{"compound": "Th2Tl", "space_group": "I4/mcm, #140", "method": "SevenNet-l3i5 (machine-learned potential)", "softest optical mode frequency at q = 0 (negative if unstable) [cm-1]": 29.21}